Computed values

## monoclinic HfO2 (space group P21/c), F on O's site next to interstitial H, on the O site with 3 Hf neighbours at a mean 2.08 Å, net spin 1 μB at charge +1 and 0 μB at charge 0, in a metastable form at charge +1
DFT (r2SCAN) results
remark: one charge is never the lowest (negative U); this method missed its lab check
(0/+) donor level above the valence band: 1.48 eV
(0/+) donor level below the conduction band: 3.11 eV